Simulation summary

KLaZr2O6 (space group C2/m) | MACE-MPA-0+D3(BJ) (machine-learned potential) | formation energy from the elements: -3.25 eV/atom